First-principles data

| Formula | Case | Method | Remark | Result |
|---|---|---|---|---|
| amorphous In-Ga-Zn-O (In:Ga:Zn = 1:3:2) | O atom (bonded to 1 Ga and 3 Zn; 3.20 Å from the defect) at an O vacancy (charge 0; the missing O was bonded to 1 In, 1 Ga and 2 Zn; nearest metals Ga at 1.5 Å, Zn at 1.5 Å, Zn at 2.3 Å, In at 2.7 Å and Ga at 3.4 Å) | DFT-r2SCAN | such values missed their lab check; a learned potential made the glass | ¹⁷O quadrupolar coupling constant C_Q 2.62 MHz; asymmetry parameter η of the electric field gradient tensor 0.55 |
| amorphous InGaZnO4 | O atom (bonded to 2 In and 1 Ga; 2.55 Å from the defect) at interstitial H (charge -1; as H on metal; nearest metals Zn at 1.7 Å, In at 1.8 Å, Ga at 2.9 Å, Zn at 3.0 Å and In at 3.2 Å) | LAK on r2SCAN geometries | such values missed their lab check; a learned potential made the glass; usually not the lowest form at this charge; includes a lasting rearrangement of the glass | ¹⁷O quadrupolar coupling constant C_Q 4.49 MHz |
| amorphous In-Ga-Zn-O (In:Ga:Zn = 1:3:6) | O atom (of a hydroxyl; neighbours Zn at 1.99 Å (which has 5 O), Zn at 2.00 Å (5 O), Ga at 2.21 Å (5 O); H at 0.989 Å; 0.99 Å from the defect) at interstitial H (charge -1; as a hydroxyl; nearest metals Zn at 2.4 Å, Zn at 2.4 Å, Zn at 2.6 Å, Ga at 2.7 Å and Ga at 2.8 Å) | HSE06 on r2SCAN geometries | such values missed their lab check; a learned potential made the glass; metals trap two of the electrons, and in HSE06 such forms are almost never as stable as charge +1; includes a lasting rearrangement of the glass; the sign means little, as η is near 1 | ¹⁷O quadrupolar coupling constant C_Q -4.19 MHz; asymmetry parameter η of the electric field gradient tensor 0.94 |
| amorphous gallium zinc oxide with an atomic Ga:Zn ratio of 2:1 | O atom (bonded to 2 Ga and 1 Zn; 3.96 Å from the defect) at interstitial H (charge +1; as a hydroxyl; nearest metals Ga at 2.2 Å, Ga at 2.3 Å, Ga at 2.6 Å, Ga at 2.8 Å and Ga at 3.4 Å) | DFT-r2SCAN | such values missed their lab check; a learned potential made the glass; the sign means little, as η is near 1 | ¹⁷O quadrupolar coupling constant C_Q -5.24 MHz; asymmetry parameter η of the electric field gradient tensor 0.96 |
| amorphous indium zinc oxide with an atomic In:Zn ratio of 1:1 | O atom (bonded to 4 In; 2.77 Å from the defect) at interstitial H (charge -1; as H on metal; nearest metals In at 1.7 Å, In at 1.9 Å, In at 2.7 Å, In at 2.8 Å and In at 3.4 Å) | HSE06 on r2SCAN geometries | such values missed their lab check; a learned potential made the glass; usually not the lowest form at this charge | ¹⁷O quadrupolar coupling constant C_Q 2.11 MHz |
| amorphous In-Ga-Zn-O (In:Ga:Zn = 2:2:1) | O atom (bonded to 3 In and 1 Zn; 2.48 Å from the defect) at interstitial H (charge +1; as a hydroxyl; nearest metals In at 2.5 Å, In at 2.7 Å, In at 2.7 Å, In at 2.7 Å and Zn at 2.7 Å) | DFT-r2SCAN | such values missed their lab check; a learned potential made the glass; includes a lasting rearrangement of the glass | ¹⁷O quadrupolar coupling constant C_Q 1.42 MHz; asymmetry parameter η of the electric field gradient tensor 0.54 |
| amorphous indium zinc oxide with an atomic In:Zn ratio of 1:5 | O atom (bonded to 1 In and 3 Zn at 1.92 to 2.13 Å) (the lower in coupling of 2 such), defect-free, quenched sample 2 | DFT-r2SCAN | such values missed their lab check; a learned potential made the glass; the sign means little, as η is near 1 | ¹⁷O quadrupolar coupling constant C_Q -1.38 MHz; asymmetry parameter η of the electric field gradient tensor 0.91 |
| amorphous Ga-Zn oxide (Ga:Zn = 1:2) | O atom (bonded to 1 Ga and 3 Zn at 1.87 to 2.18 Å), defect-free, quenched sample 1 | HSE06 on r2SCAN geometries | such values missed their lab check; a learned potential made the glass | ¹⁷O quadrupolar coupling constant C_Q 1.75 MHz |